Computed values

* monoclinic ordered In0.6Ga0.2Al0.2P (Cm): r2SCAN+D3(BJ)-ATM (remark: doubtful: it includes the strain energy of another functional's geometry) formation energy from the elements -0.5 eV atom⁻¹